First-principles data

[DFT (r2SCAN)] diffusion of oxygen along the Σ3 (112)[11̄0] symmetrical tilt grain boundary in body-centered cubic niobium (remark: this method missed its lab check): segregation energy from its most stable site in bulk Nb (negative if bound) = -0.23 eV